crystal	symmetry	case	method	rigid separation energy in the large-separation limit [J/m^2]
Cu	Fm-3m	cleavage through a sheet of Re on Cu sites in the (111) plane, 4.52 Re per nm² or 1 per 4 primitive cells of the plane, neutral cell, cut between atomic planes 2.06 Å apart	r2SCAN	3.437